Computed values

1. TlBiSe2 in R-3m, under +1.2% of biaxial strain in the (0001) plane (on the ordered crystal's own axes): DFT (PBEsol) unit cell dimension a 4.291 Å, lattice constant c 21.77 Å; vs experimental value: unstrained TlBiSe2 (rhombohedral, R-3m): a = 4.24, c = 22.33 Å (hexagonal axes)
2. YCoGa5 in P4/mmm: DFT (PBE) unit cell dimension a 4.229 Å, lattice constant c 6.834 Å; vs experimental value: a = 4.218, c = 6.805 Å (HoCoGa5 type)
3. AgCuIn4 in I422, substitutional Mg impurity at the Ag site (Mg_Ag), 12.5% Mg-doped: DFT (r2SCAN) (remark: doubtful: differences from other cells or methods may come from unequal k-meshes, smearings or other settings) unit cell dimension a 6.834 Å, lattice constant c 5.410 Å
4. In3GaAl2N6 in P3m1: DFT (PBE) unit cell dimension a 3.362 Å, lattice constant c 16.52 Å
5. pyrite-type ZnSe2 in Pa-3, As substituting for Se, 1 in 16: DFT (PBEsol) unit cell dimension a 6.227 Å, average bond length at the dopant site (4 nearest neighbors) 2.487 Å, relative variation of the volume per atom -0.307 %
6. Ga4PAs3 in Amm2: DFT (PBEsol) unit cell dimension a 3.961 Å, lattice parameter b 7.925 Å, lattice constant c 11.21 Å, density 5.046 g/cm^3, mean NN distance 2.405 Å, mean Ga–neighbor distance (4 nearest neighbors) 2.427 Å
7. ordered CuIn0.5Ga0.5O2 in P-3m1, substitutional Cl impurity at the O site (Cl_O) (next to 1 Cu), 6.25% Cl-doped: DFT (PBE) unit cell dimension a 3.230 Å, lattice constant c 11.78 Å, mean distance between the dopant and the closest atom 2.186 Å, relative variation of the volume per atom 3.470 %
8. ordered Ga0.75Al0.25N in Pm, substitutional Mn impurity at the Al site (Mn_Al), substitution level 1/4: DFT (PBEsol) unit cell dimension a 5.148 Å, lattice parameter b 3.187 Å, lattice constant c 5.465 Å, average bond length at the dopant site (4 nearest neighbors) 1.961 Å, relative variation of the volume per atom 0.637 %
9. WSiC2 in P3m1, substitutional In impurity at the W site (In_W) (site 2 of 2), 12.5% In-doped: DFT (r2SCAN) unit cell dimension a 3.114 Å, lattice constant c 11.16 Å, average bond length at the dopant site (4 nearest neighbors) 2.175 Å, relative variation of the volume per atom 1.708 %
10. Ge2Sc2Te5 in P-3m1, substitutional Sn impurity at the Sc site (Sn_Sc), substitution level 1/8: rev-vdW-DF2 unit cell dimension a 4.180 Å, lattice constant c 17.08 Å, average bond length at the dopant site (6 nearest neighbors) 3.107 Å, relative variation of the volume per atom 0.638 %
11. LiMn2InTe4 in I-42m: DFT (r2SCAN) unit cell dimension a 6.386 Å, lattice constant c 12.67 Å
12. K2S in Fm-3m: DFT-LDA unit cell dimension a 7.172 Å, density 1.985 g/cm^3, mean NN distance 3.106 Å, shortest interatomic distance 3.106 Å; vs experimental value: a = 7.391 Å (antifluorite), density = 1805 kg/m³ (287 K)